Task: estimate the ωB97M-V/SMD//B3LYP-D4 result for the aqueous cleavage of the Si-N bond of SiF3-N(SiH3)2 (a cluster model of silicon nitride) by HO2⁻ (keeping its O-O bond) (associative pathway, 3 additional explicit waters, etchant concentration 1 mol/L) (remark: this method missed its lab check).
Answer: electronic energy of the fourth transition state relative to the separated reactants (Si-N breaks) -129.0 kJ/mol and electronic energy of the product complex relative to the separated reactants -149.0 kJ/mol